r²SCAN+rVV10 run on film of Cu3Au (111) on K-terminated cubic perovskite-type KMgF3 (001) finished: vertical distance across the interface = 3.08 Å